Calculated properties

Calculations on ZrGeO4(001) on top of trigonal GeO2(10-11) with r2SCAN+rVV10 with HSE06 band edges yield a VBO (ZrGeO4 − GeO2) of -0.0771 eV and a CBO (ZrGeO4 − GeO2) of 0.313 eV. With r2SCAN, we obtain for chalcopyrite MgSnAs2 a theoretical minimum direct energy gap of 0.98 eV.